Calculated properties

DFT (r2SCAN) predicts that Y₆Ni₂Bi (Immm, #71) has a permittivity at 633 nm (ε1) of 0.53 and a permittivity at 633 nm (ε2) of 15.
DFT (r2SCAN) predicts that Ti4TaB6 (Cmmm) has a permittivity at 633 nm (ε1) of 4.4 and a permittivity at 633 nm (ε2) of 20.
DFT (r2SCAN) gives Zr₈Sn (I4/mmm, #139) a permittivity at 633 nm (ε1) of -3.7 and a permittivity at 633 nm (ε2) of 20.
r²SCAN+rVV10 gives La₆BiAs₂Se₃ (C2/m, #12) a permittivity at 633 nm (ε1) of 7.0 and a permittivity at 633 nm (ε2) of 3.0.
DFT (r2SCAN) predicts that NiAuZn (I4mm) has a permittivity at 633 nm (ε1) of -7.0 and a permittivity at 633 nm (ε2) of 13.
DFT (r2SCAN) predicts that CaCu₃P₂ (C2/m, #12) has a permittivity at 633 nm (ε1) of 9.3 and a permittivity at 633 nm (ε2) of 13.
DFT (r2SCAN) predicts that Sc6Zn23Ge (Fm-3m) has a permittivity at 633 nm (ε1) of -4.6 and a permittivity at 633 nm (ε2) of 23.
DFT (r2SCAN) predicts that MgNb₂Rh₂ (P4/mbm, #127) has a permittivity at 633 nm (ε1) of 3.6 and a permittivity at 633 nm (ε2) of 26.